crystal, symmetry, functional, remark, effective mass of electrons [m_0]
CaZrSiGeO₇, "P1, no. 1", r²SCAN+D3(BJ)-ATM, -, 0.57
CsRb₂KH₄, "Cmmm, no. 65", r²SCAN+D3(BJ), -, 0.51
ordered Na₁.₇₅Li₀.₂₅O, "P4̄3m, no. 215", DFT (LDA), -, 0.35
AlPSiS, "P3m1, no. 156", rev-vdW-DF2, -, 0.50
BaSr₃H₄P₄, "Imm2, no. 44", hybrid DFT (HSE06), -, 0.59
Zn₃InAlS₆, "R3m, no. 160", HSE06+D3(BJ), -, 0.25
ordered Na₀.₅Li₁.₅O, "Pn3̄m, no. 224", DFT-PBEsol, -, 0.54
CaMgSe₂, "R3̄m, no. 166", WC, -, 0.42
LiLuRuH₆, "F4̄3m, no. 216", DFT-PBEsol, -, 0.63
InGaAlBAs₃N, "P1, no. 1", DFT (r2SCAN), -, 0.19
MgCd4S2Te3, R3m, TASK, -, 0.20
NbRuBi, "F4̄3m, no. 216", DFT (r2SCAN), -, 0.32
CuAg₃Si₂Se₆, "P1, no. 1", DFT (r2SCAN), -, 0.14
ZnMoO4, I41/a, DFT (r2SCAN), -, 1.07
LaLuCu₂O₂S₂, "P4mm, no. 99", mBJ, doubtful, 1.06
Cd₂GeSiAs₃P, "P1, no. 1", DFT-PBEsol, -, 0.04
SrAg₂Se₂, "I4/mmm, no. 139", DFT-PBEsol, -, 0.08
Ca2MgSe3, Immm, DFT-PBEsol, doubtful, 0.39
AgTlGeSe₄, "I4̄, no. 82", DFT (r2SCAN), -, 0.11
MgZnTiSnO₆, "R3, no. 146", DFT (r2SCAN), doubtful, 1.11
InGaAl₃As₅, "Imm2, no. 44", DFT-PBEsol, -, 0.07
MgLa₂GeO₆, "C2/m, no. 12", DFT-PBEsol, -, 0.71
Zr2SnSSe5, P3m1, GAM, -, 0.49
Cd₆HfO₈, "Fm3̄m, no. 225", r²SCAN+D3(BJ), -, 0.20
CsKRbBiF₆, "R3, no. 146", DFT (r2SCAN), -, 1.99
Ga₅BN₆, "P3m1, no. 156", GAM, -, 0.22
Ga₂Al₅P₇, "R3m, no. 160", DFT (r2SCAN), -, 0.35
Cu₂SiS₃, "Imm2, no. 44", r²SCAN+rVV10, -, 0.40
ScInS2, R-3m, DFT-PBEsol, doubtful: the gap is so narrow that the bands may be inverted, 0.94
HgBe2ZnS2Se2, Cmm2, DFT-PBEsol, -, 0.16
Ga₅PAs₃Sb, "Imm2, no. 44", DFT-PBEsol, doubtful: the gap is so narrow that the bands may be inverted, 0.03
Na2HfBr6, C2/m, hybrid DFT (HSE06), doubtful, 1.55